- a-InGaZnO$_4$ obtained at a quenching rate of 270 K ps⁻¹, Zn atom (bonded to 4 O at 1.93 to 2.08 Å), defect-free, quenched sample 4: LAK on r²SCAN geometries (remark: such values missed their lab check; a learned potential made the glass) quadrupole coupling C_Q of ⁶⁷Zn -19.0 MHz